Relaxed structures from a DFT study of Si on C's site near the interface of SiO2 on 4H-SiC(1-100)

They can include metastable forms and reference structures, such as a clean host or a free molecule. Learned potentials proposed many of the starting structures, and made any amorphous part.

A periodic cell (C159H8O138Si225, charge +2, net moment 2 μB), relaxed in HSE06:
530
Lattice="12.3112 10.0772 0 -12.3112 10.0772 0 -0.1149 0.7693 25.09" pbc="T T T"
Si -4.685 5.169 0.187
Si 4.532 5.284 0.175
C -4.542 7.075 0.204
C 7.77 7.075 0.202
C -7.698 7.194 0.162
C 1.497 7.185 0.246
C 4.613 7.194 0.16
H -9.265 10.028 0.186
H 3.044 10.029 0.179
Si -4.682 15.248 0.185
Si 4.532 15.357 0.176
C 1.498 17.262 0.247
Si 1.484 5.297 0.317
Si 1.488 15.372 0.319
Si -1.561 5.147 0.354
C -1.564 7.038 0.369
Si -1.553 15.225 0.353
C -1.564 17.116 0.369
Si 3.032 2.79 1.12
C -3.155 4.543 1.134
Si -9.247 7.76 1.133
Si -6.14 7.769 1.057
Si 3.064 7.766 1.129
Si 6.172 7.775 1.053
Si -6.209 12.774 1.14
Si 6.1 12.771 1.141
Si 3.034 12.865 1.122
C -3.152 14.621 1.133
C -6.231 14.657 1.059
C 6.079 14.656 1.058
Si -3.125 2.698 1.229
Si -0.021 2.652 1.153
C -0.007 4.537 1.179
C 3.04 4.68 1.192
Si -3.091 7.756 1.201
Si -0.025 7.763 1.182
Si 9.22 7.76 1.199
C -9.261 9.631 1.21
C -0.069 9.64 1.202
C 3.05 9.632 1.204
C -6.138 9.656 1.173
C -3.111 9.654 1.19
C 6.173 9.657 1.167
C 9.197 9.655 1.188
Si -0.006 12.728 1.16
Si -3.109 12.777 1.223
C -0.005 14.614 1.18
C 3.041 14.757 1.191
Si -0.025 17.837 1.183
C -0.072 19.717 1.202
C 1.53 2.086 2.023
Si -10.81 10.267 2.042
Si -7.711 10.279 2.027
Si 1.506 10.276 2.041
Si 4.599 10.284 2.022
C -7.755 12.181 2.012
C 1.537 12.166 2.032
C 4.556 12.18 2.007
C -1.565 2.082 2.076
Si -4.637 10.262 2.092
Si -1.58 10.264 2.098
Si 7.67 10.271 2.09
Si 10.726 10.264 2.098
C -4.667 12.162 2.063
C -1.559 12.159 2.076
C 7.637 12.164 2.07
Si -6.197 5.214 2.874
Si -3.13 5.211 2.913
Si -0.034 5.209 2.941
Si 6.118 5.228 2.868
Si 3.047 5.262 2.945
C -6.157 7.116 2.859
C -0.022 7.106 2.944
C 3.059 7.145 2.924
C 6.155 7.122 2.858
Si -3.116 15.297 2.907
Si -0.02 15.277 2.946
Si 3.051 15.325 2.95
C -0.023 17.178 2.944
C 3.059 17.215 2.925
C -3.096 7.107 2.951
C -3.097 17.189 2.951
Si -1.578 2.707 3.829
Si 1.479 2.718 3.78
C -4.663 4.589 3.8
C -1.581 4.593 3.818
C 1.51 4.604 3.844
C 4.59 4.606 3.81
Si -7.702 7.742 3.785
Si -4.638 7.725 3.81
Si -1.559 7.733 3.836
Si 1.514 7.763 3.815
Si 4.609 7.764 3.779
Si 7.672 7.752 3.803
C -10.812 9.631 3.825
C -7.711 9.644 3.816
C 1.505 9.644 3.822
C 4.6 9.646 3.807
C 7.673 9.633 3.848
Si -7.737 12.802 3.784
Si -4.616 12.795 3.797
Si -1.551 12.784 3.829
Si 1.522 12.781 3.811
Si 4.575 12.784 3.794
Si 7.652 12.781 3.825
C -4.657 14.68 3.803
C -1.578 14.671 3.818
C 1.516 14.668 3.84
C 4.59 14.673 3.806
Si -1.558 17.811 3.835
Si 1.513 17.814 3.822
C -4.632 9.62 3.852
C -1.568 9.622 3.857
C 10.739 9.622 3.857
Si -0.033 0.18 4.721
C -0.033 2.083 4.71
Si -9.268 10.235 4.701
Si -6.175 10.238 4.712
Si -3.097 10.254 4.734
Si -0.025 10.265 4.722
Si 3.053 10.266 4.697
Si 6.128 10.269 4.707
Si 9.206 10.262 4.734
C -9.28 12.153 4.677
C -6.181 12.152 4.67
C -3.099 12.158 4.718
C -0.022 12.16 4.711
C 3.049 12.158 4.7
C 6.115 12.158 4.691
C 9.201 12.158 4.718
Si -4.645 5.206 5.579
Si -1.584 5.231 5.592
Si 1.468 5.285 5.595
Si 4.591 5.26 5.565
C -7.71 7.102 5.572
C -4.622 7.089 5.581
C -1.561 7.118 5.61
C 4.601 7.141 5.573
C 1.503 7.154 5.603
C 7.681 7.151 5.585
Si -1.56 15.308 5.593
Si 1.503 15.284 5.611
Si 4.591 15.285 5.58
Si -4.609 15.361 5.564
C -1.563 17.195 5.61
C 1.495 17.168 5.599
Si 2.774 2.856 6.336
Si -5.917 12.932 6.325
Si -0.09 2.718 6.473
C -3.104 4.589 6.484
C -0.047 4.605 6.497
C 3.025 4.674 6.484
Si -6.151 7.675 6.462
Si -3.099 7.735 6.49
Si -0.037 7.757 6.505
Si 3.058 7.759 6.482
Si 6.138 7.763 6.473
C -9.302 9.548 6.461
C -6.137 9.55 6.463
C -3.091 9.628 6.504
C -0.029 9.639 6.499
C 3.049 9.639 6.48
C 6.134 9.641 6.481
C 9.216 9.64 6.506
Si -3.044 12.793 6.482
Si -0.02 12.783 6.482
Si 3.047 12.778 6.47
Si 6.124 12.776 6.458
Si 9.197 12.782 6.489
C -6.159 14.748 6.453
C -3.099 14.68 6.482
C -0.042 14.668 6.5
C 3.053 14.666 6.495
C 6.124 14.661 6.465
Si 3.036 17.748 6.47
Si -3.093 17.835 6.492
Si -0.032 17.81 6.502
C -0.033 19.704 6.497
Si -7.724 12.102 7.318
C 4.59 12.155 7.328
C -1.576 2.087 7.402
C 1.45 2.074 7.364
Si -7.72 9.931 7.363
Si -10.81 10.237 7.373
Si -4.63 10.239 7.369
Si -1.554 10.264 7.4
Si 1.509 10.266 7.378
Si 4.591 10.265 7.356
Si 7.673 10.268 7.373
Si 10.75 10.264 7.4
C -4.599 12.152 7.36
C -1.543 12.164 7.403
C 1.502 12.157 7.36
C 7.661 12.157 7.355
C -6.163 7.094 8.248
C 6.147 7.137 8.246
Si -6.168 15.339 8.246
Si 6.125 15.281 8.237
Si -3.105 5.226 8.263
Si -0.059 5.236 8.285
Si 3.035 5.26 8.296
C -3.1 7.121 8.268
C -0.038 7.125 8.288
C 3.061 7.137 8.273
Si -3.092 15.315 8.265
Si -0.046 15.301 8.283
Si 3.052 15.279 8.286
C -3.099 17.205 8.267
C -0.037 17.195 8.288
C 3.06 17.172 8.274
Si 1.468 2.713 9.139
C -4.651 4.59 9.098
C -4.632 9.636 9.144
C 4.597 9.625 9.123
C 7.685 9.64 9.145
Si -4.626 12.799 9.133
Si 1.488 12.772 9.13
Si 4.594 12.777 9.083
Si 7.664 12.782 9.124
C -4.652 14.679 9.099
Si -1.566 2.717 9.191
C -1.584 4.607 9.212
C 1.487 4.595 9.152
C 4.61 4.684 9.207
Si -7.688 7.659 9.176
Si -4.636 7.738 9.154
Si -1.582 7.75 9.188
Si 4.623 7.75 9.151
Si 1.509 7.756 9.159
Si 7.681 7.761 9.155
C -7.713 9.531 9.171
C -10.806 9.632 9.156
C -1.555 9.64 9.177
C 1.5 9.636 9.157
C 10.761 9.64 9.177
Si -1.549 12.794 9.192
C -1.583 14.684 9.212
C 1.486 14.66 9.152
C 4.609 14.663 9.172
Si -1.578 17.827 9.188
Si 1.514 17.809 9.156
Si -7.713 12.941 9.371
C -9.275 12.119 9.933
C 3.052 12.124 9.913
Si -9.248 10.2 10.02
Si -6.183 10.238 10.003
Si 3.06 10.232 10.012
Si 6.132 10.27 9.995
Si 9.22 10.277 10.05
C -6.177 12.141 9.986
C 6.112 12.148 9.958
C -3.11 12.159 10.024
C 9.197 12.158 10.021
C -0.016 2.099 10.112
Si -3.091 10.274 10.051
Si -0.022 10.273 10.091
C -0.013 12.175 10.111
Si -0.023 20.346 10.091
Si -4.664 5.229 10.845
Si 1.474 5.246 10.928
C -4.631 7.132 10.935
C 1.518 7.132 10.933
C 4.667 7.148 10.947
C 7.68 7.14 10.935
Si -4.658 15.323 10.852
Si 1.481 15.308 10.921
C 1.518 17.201 10.931
Si -1.599 5.26 11.022
Si 4.651 5.278 11.035
C -7.644 7.084 10.954
C -1.602 7.153 10.991
Si -1.59 15.337 11.022
Si 4.648 15.276 10.995
C -1.601 17.229 10.991
Si 3.034 12.773 11.613
C 3.031 4.596 11.747
Si 6.07 12.75 11.713
Si -9.294 12.787 11.652
C 3.029 14.659 11.745
C -3.192 4.565 11.783
Si 3.103 7.715 11.784
Si -6.133 7.793 11.841
Si -0.035 7.766 11.812
Si 6.183 7.826 11.84
C -9.236 9.564 11.798
C 3.073 9.579 11.794
C -6.173 9.675 11.767
C -3.089 9.698 11.836
C 6.143 9.691 11.76
C 9.224 9.699 11.835
Si -6.235 12.762 11.766
Si -3.091 12.766 11.798
Si 9.208 12.764 11.794
C -3.19 14.643 11.784
Si -0.031 17.836 11.811
Si 3.108 17.76 11.782
Si -0.023 2.756 11.932
C -0.049 4.651 11.929
Si -3.139 7.82 11.875
C -0.019 9.628 11.884
Si -0.01 12.831 11.929
C -6.101 14.635 11.863
C 6.211 14.619 11.855
C -0.048 14.726 11.928
Si -3.135 17.902 11.876
C -0.017 19.703 11.884
C -7.802 12.169 12.598
C -4.691 12.197 12.649
C 4.515 12.171 12.587
C 7.607 12.2 12.634
C 1.6 2.046 12.671
C -1.579 2.087 12.715
Si -10.745 10.212 12.7
Si 1.569 10.226 12.697
Si -7.72 10.272 12.658
Si -4.657 10.325 12.676
Si 4.593 10.286 12.651
Si 7.654 10.338 12.671
C 1.614 12.129 12.656
C -1.573 12.165 12.715
Si -1.546 10.292 12.798
Si 10.762 10.292 12.797
O -3.617 4.944 13.133
O -3.608 15.021 13.139
O 3.275 6.927 13.227
O 3.268 16.997 13.233
O -0.082 7.101 13.307
O -0.077 17.177 13.307
Si 2.975 5.344 13.461
O -5.923 7.503 13.464
O 6.391 7.51 13.459
O -3.341 7.568 13.501
Si -5.144 14.536 13.532
Si 7.156 14.521 13.521
Si 2.98 15.406 13.453
O -3.341 17.646 13.502
Si 0.066 5.51 13.623
Si 0.074 15.583 13.622
H -1.648 2.477 13.739
H -1.639 12.554 13.74
O 2.118 2.532 13.938
O 2.123 12.606 13.932
O -4.996 12.916 13.874
O 7.32 12.91 13.871
H -7.679 9.827 14.063
H 4.635 9.826 14.053
Si -8.553 12.861 14.143
Si 3.763 12.856 14.126
O 1.55 5.249 14.191
O -10.572 9.713 14.225
O -4.701 9.724 14.186
O 1.735 9.711 14.219
O 7.615 9.731 14.182
O 1.555 15.319 14.189
O 3.991 4.407 14.319
Si -4.651 8.096 14.341
Si 7.661 8.106 14.339
O 3.999 14.48 14.317
O -1.49 9.829 14.364
O 10.827 9.83 14.364
O -0.933 5.088 14.81
O -0.931 15.167 14.809
O -5.68 5.119 14.851
O -5.687 15.197 14.857
O -8.108 12.165 15.496
O 4.199 12.163 15.487
O 2.797 7.743 15.747
Si 1.767 9.003 15.671
Si 1.768 19.078 15.677
O 2.797 17.82 15.752
O -4.651 7.825 15.929
O 7.657 7.829 15.926
Si -1.122 9.418 15.898
Si -1.123 19.494 15.898
O 0.24 8.533 15.957
O 0.24 18.611 15.959
Si -0.973 4.682 16.379
Si -0.968 14.762 16.378
Si -6.202 15.244 16.39
Si 6.111 15.24 16.38
O -1.289 3.099 16.457
O -7.23 6.412 16.458
O 5.079 6.414 16.463
O -1.288 13.179 16.458
O -2.353 8.681 16.604
O -2.355 18.757 16.601
O 2.293 10.101 16.749
Si -8.318 7.527 16.84
Si 3.99 7.532 16.84
O -10.016 10.102 16.751
O -0.796 10.704 16.792
O 11.512 10.702 16.797
Si -8.105 12.916 16.936
Si 4.206 12.916 16.923
O -6.82 13.867 16.964
O 5.492 13.864 16.955
O 2.96 3.85 17.106
O 0.459 4.927 17.131
O -2.175 5.452 17.108
O -7.68 9.025 17.094
O 4.63 9.027 17.093
O 2.962 13.93 17.104
O 0.461 15.006 17.132
O -2.172 15.532 17.107
O -4.874 5.27 17.241
Si -3.801 8.356 17.245
Si 8.509 8.358 17.243
O -4.87 15.346 17.24
Si -0.614 2.038 17.475
Si -0.611 12.117 17.473
O 0.935 2.425 17.711
Si -8.711 10.147 17.725
Si 3.599 10.151 17.721
O 0.937 12.504 17.711
Si 1.534 3.924 17.841
Si 1.538 14.003 17.84
O -8.118 11.643 17.935
O 4.192 11.646 17.929
Si -3.513 5.533 18.014
O -4.531 9.64 17.966
O 7.78 9.641 17.965
Si -3.508 15.612 18.014
O 3.259 7.111 18.224
O 3.264 17.184 18.226
O -3.638 7.142 18.339
O -3.639 17.22 18.336
O -1.273 2.147 18.935
O -1.272 12.221 18.933
O -3.441 4.369 19.155
O -9.115 9.597 19.193
O 3.196 9.602 19.19
O -3.439 14.448 19.155
O 1.803 4.331 19.377
O 1.805 14.411 19.376
Si -4.3 10.21 19.503
Si 8.011 10.21 19.502
Si -8.976 8.021 19.564
Si 3.334 8.026 19.561
O -2.731 9.795 19.636
O 9.581 9.796 19.635
O -4.43 11.869 19.785
O 7.88 11.868 19.786
O -7.502 7.776 20.166
O 4.809 7.778 20.161
Si -3.762 13.331 20.317
Si 8.547 13.331 20.318
O -0.618 8.175 20.364
O -0.618 18.252 20.363
Si -1.038 2.173 20.536
O 2.08 7.63 20.469
O -5.308 9.322 20.469
O 7.004 9.32 20.469
Si -1.035 12.25 20.534
O 2.08 17.702 20.469
Si -1.644 9.387 20.754
Si -1.644 19.463 20.753
Si 1.201 4.346 20.874
Si 1.202 14.424 20.873
O 0.188 3.097 21.023
O 0.191 13.173 21.021
O -2.416 2.802 21.095
O 0.399 5.75 21.06
Si 0.612 7.357 21.072
Si -6.205 8.077 21.071
Si 6.105 8.076 21.069
O -0.788 10.734 21.056
O 11.523 10.734 21.055
O -2.413 12.88 21.093
O 0.397 15.826 21.06
Si 0.612 17.432 21.072
O -5.38 6.688 21.252
O 6.929 6.686 21.251
O -4.536 14.263 21.439
O 7.775 14.264 21.439
O 2.431 4.149 21.948
O 2.431 14.229 21.948
O -2.634 8.98 21.958
O 9.677 8.979 21.956
Si -4.519 5.651 22.164
Si -4.519 15.727 22.163
O -3.08 6.428 22.366
O -3.081 16.504 22.366
O -6.815 8.361 22.536
O 5.493 8.356 22.534
O 0.63 7.898 22.584
O 0.629 17.976 22.583
Si -2.939 7.893 23.075
O -9.372 8.976 23.134
O 2.939 8.976 23.133
Si -2.939 17.97 23.074
Si 2.743 4.511 23.491
Si 2.743 14.589 23.491
Si 1.409 8.796 23.649
Si -7.834 8.936 23.619
Si 4.478 8.938 23.616
Si 1.41 18.871 23.65
O -5.004 5.473 23.718
O -11.541 10.304 23.701
O 0.769 10.305 23.7
O -5.004 15.548 23.719
O 4.091 5.42 23.764
O -7.347 10.5 23.761
O 4.967 10.5 23.754
O 4.091 15.5 23.762
O 1.461 5.418 23.918
O -4.305 8.246 23.927
O 8.005 8.245 23.925
O -1.815 10.946 23.909
O 10.495 10.946 23.908
O -4.664 10.98 23.879
O 7.649 10.98 23.875
O 1.46 15.499 23.917
H -1.619 5.495 24.036
H -1.618 15.573 24.036
O -1.664 8.115 24.058
O -1.665 18.193 24.058
Si -0.328 1.036 24.57
O 2.863 3.267 24.573
Si -0.326 11.116 24.572
Si -6.137 11.197 24.566
Si 6.175 11.199 24.562
Si -3.238 11.284 24.61
Si 9.072 11.286 24.61
O 2.861 13.346 24.571
O -0.093 2.654 24.774
O -0.091 12.732 24.777
O -6.352 12.804 24.761
O 5.963 12.805 24.757
O -3.225 12.905 24.82
O 9.086 12.906 24.823
